{"formula": "α-cristobalite SiO2(101) with 4.9 single silanols per nm²", "case": "N atom (in C4H12NSi; bonded to 2 C and Si; accepting an H bond from O) of the adsorbed product of the step O-H* + SiH2(NEt2)2 → O-SiH2(NEt2)* + HNEt2, coverage 0.61 per nm²", "xc": "r2SCAN on r2SCAN+rVV10 geometries", "remark": "the product may have lower forms", "Bader charge of N (ground state) [e]": -1.51, "Bader charge of N (with the core hole, counting its charge) [e]": -1.33, "adsorbate's gain of Bader electrons with the core hole (which overstates the charge transfer)": 0.13}
{"formula": "amorphous Si3N4 with 4.3 NH2 and 4.3 NH per nm²", "case": "surface N atom (bonded to 3 Si; 3.7 Å below the adsorbate-free surface's top heavy atom) beside intact adsorbed Mo(NMe2)4, coverage 0.86 per nm²", "xc": "r2SCAN on r2SCAN+rVV10 geometries", "remark": "one small patch, and a learned potential made the glass; the surface is metastable, as it has a lower form; partly dissociated, with a bond stretched by over 18%; a bond of the surface opens", "Bader charge of N (ground state) [e]": -2.29, "Bader charge of N (with the core hole, counting its charge) [e]": -1.72}
{"formula": "gallium mononitride", "case": "defect pair of a vacant nitrogen site and arsenic on the nitrogen site (Va_{N}–As_{N}), charge +3, atom: N with 4 Ga at 1.88 to 2.05 Å, 3.2 Å from the defect", "xc": "r2SCAN meta-GGA", "Bader charge of N (ground state) [e]": -1.60, "change in the Bader charge of N (from the perfect crystal) [e]": 0.01}
{"formula": "AlN(101̄0) with 1 ML of NH₂ on Al and 1 ML of H on N (1 ML = one per top-layer atom of that element)", "case": "N atom (in C3H9AlNO; bonded to 2 H and Al; accepting an H bond from N, donating an H bond to N) of the adsorbed product of the step N-AlMe(OiPr)* + NH3 → N-Al(NH2)(OiPr)* + CH4 (earlier: AlMe2(OiPr) monomer binds at N-H and loses Me as CH4), θ = 1.08 nm⁻²", "xc": "r2SCAN on r2SCAN+rVV10 geometries", "remark": "the product may have lower forms", "Bader charge of N (ground state) [e]": -1.63, "Bader charge of N (with the core hole, counting its charge) [e]": -1.41, "adsorbate's gain of Bader electrons with the core hole (which overstates the charge transfer)": 0.19}